Computed values

Formula & Symmetry & System & Method & Remark & MFP below which phonons contribute 50% of the lattice thermal conductivity [nm] \\
\hline
ZnInGaO4 & R3m & Pt on In's site, ordered model, charge +1, no free-carrier scattering, 1e20 defects/cm³, 300 K, relaxation-time approximation & PBEsol (partly with r²SCAN force constants) + T-matrix and Boltzmann transport & the same calculation in r2SCAN missed its lab check on dopants that give free carriers; the defect's scattering is probably a little low; the real, disordered material conducts heat much less well & 190 \\